Calculations on Ca2CoAuN (P4/mmm) with r2SCAN meta-GGA yield a Co quadrupolar coupling constant CQ (absolute value) of 12.6 MHz, a Co NQR frequency ν_NQR (highest line) of 2.69 MHz, a zz component of the Au electric-field-gradient tensor in its principal axis system of -6.82 ×10²¹ V/m², a gold electric field gradient (EFG) asymmetry parameter of 0.00, an Au quadrupolar coupling constant CQ (absolute value) of 90.2 MHz and an Au NQR frequency ν_NQR (highest line) of 45.1 MHz.